Computed values

compound  space group  method  result
La₆P₅Te  C2/m, no. 12  r²SCAN+rVV10  mean La Bader volume 22.7 Å^3; mean P Bader volume 33.4 Å^3; mean Te Bader volume 39.6 Å^3
LaTiSbO6  Pna21  DFT-r2SCAN  mean La Bader volume 17.8 Å^3; mean Ti Bader volume 7.0 Å^3; mean Sb Bader volume 8.9 Å^3; mean O Bader volume 13.3 Å^3
Pb₄Sb₆S₁₃  C2/m, no. 12  r²SCAN+rVV10  mean Pb Bader volume 23.8 Å^3; mean Sb Bader volume 21.8 Å^3; mean S Bader volume 26.3 Å^3
Ca₈Pd₂In  C2/m, no. 12  DFT-r2SCAN  mean Ca Bader volume 19.5 Å^3; mean Pd Bader volume 59.8 Å^3; mean In Bader volume 71.6 Å^3
Th₂N₃H  P3m1, no. 156  DFT-r2SCAN  mean Th Bader volume 19.1 Å^3; mean N Bader volume 15.0 Å^3; mean H Bader volume 2.8 Å^3
YCuAg  C2/m, no. 12  DFT-r2SCAN  mean Y Bader volume 16.3 Å^3; mean Cu Bader volume 18.9 Å^3; mean Ag Bader volume 23.7 Å^3
Mg6AuIn3  P21/m  DFT-r2SCAN  mean Mg Bader volume 8.4 Å^3; mean Au Bader volume 48.0 Å^3; mean In Bader volume 39.0 Å^3
Dy₃Ga₅  Pnma, no. 62  DFT-r2SCAN  mean Dy Bader volume 17.9 Å^3; mean Ga Bader volume 22.6 Å^3
Sc₄Ag₃In₂  C2/m, no. 12  DFT-r2SCAN  mean Sc Bader volume 12.9 Å^3; mean Ag Bader volume 25.5 Å^3; mean In Bader volume 28.3 Å^3
Ti₄ZnC₂Sb  P6̄m2, no. 187  DFT-r2SCAN  mean Ti Bader volume 9.9 Å^3; mean Zn Bader volume 22.4 Å^3; mean C Bader volume 13.7 Å^3; mean Sb Bader volume 25.0 Å^3
NaAgZn2Cl6  C2/c  r²SCAN+rVV10  mean Na Bader volume 9.2 Å^3; mean Ag Bader volume 19.1 Å^3; mean Zn Bader volume 12.7 Å^3; mean Cl Bader volume 30.4 Å^3
MnAg₂Au  I4/mmm, no. 139  DFT-r2SCAN  mean Mn Bader volume 12.2 Å^3; mean Ag Bader volume 17.1 Å^3; mean Au Bader volume 21.2 Å^3
Ca₂(SO₄)(OH)₂  C2/c, no. 15  DFT-r2SCAN  mean Ca Bader volume 12.5 Å^3; mean H Bader volume 2.5 Å^3; mean S Bader volume 3.5 Å^3; mean O Bader volume 17.4 Å^3
Sc₆Pt₂Ga  Immm, no. 71  DFT-r2SCAN  mean Sc Bader volume 15.0 Å^3; mean Pt Bader volume 31.7 Å^3; mean Ga Bader volume 35.8 Å^3
columbite-type NiV₂O₆  Pbcn, no. 60  r²SCAN+U  mean Ni Bader volume 8.4 Å^3; mean V Bader volume 6.4 Å^3; mean O Bader volume 11.2 Å^3
Sc₆Co₂Bi  Immm, no. 71  DFT-r2SCAN  mean Sc Bader volume 15.3 Å^3; mean Co Bader volume 26.8 Å^3; mean Bi Bader volume 41.1 Å^3
YZr₂Cu₆  P6/mmm, no. 191  DFT-r2SCAN  mean Y Bader volume 14.5 Å^3; mean Zr Bader volume 14.8 Å^3; mean Cu Bader volume 16.6 Å^3
Ca₂Cu  C2/m, no. 12  DFT-r2SCAN  mean Ca Bader volume 23.4 Å^3; mean Cu Bader volume 42.9 Å^3
Gd₂CuSi₃  Fmmm, no. 69  DFT-r2SCAN  mean Gd Bader volume 17.8 Å^3; mean Cu Bader volume 17.1 Å^3; mean Si Bader volume 20.5 Å^3
Pt2AgGa2  P4/mbm  DFT-r2SCAN  mean Pt Bader volume 19.4 Å^3; mean Ag Bader volume 17.1 Å^3; mean Ga Bader volume 11.5 Å^3
ScMn₂Pt₉  P4/mmm, no. 123  DFT-r2SCAN  mean Sc Bader volume 9.0 Å^3; mean Mn Bader volume 9.6 Å^3; mean Pt Bader volume 17.2 Å^3
C30H40CoN6  P-1  r²SCAN+rVV10  mean N Bader volume 17.3 Å^3; mean H Bader volume 6.4 Å^3; mean Co Bader volume 12.6 Å^3; mean C Bader volume 9.9 Å^3
CrRuAs  Pnma  DFT-r2SCAN  mean Cr Bader volume 11.5 Å^3; mean Ru Bader volume 16.6 Å^3; mean As Bader volume 16.4 Å^3
BaNi₄Ga₂  P4₂/mnm, no. 136  DFT-r2SCAN  mean Ba Bader volume 22.7 Å^3; mean Ni Bader volume 14.0 Å^3; mean Ga Bader volume 15.8 Å^3